{"compound": "Tl3PuS3", "space_group": "P21/m", "method": "r2SCAN+rVV10", "site moments (Pu) [μB]": 4.70}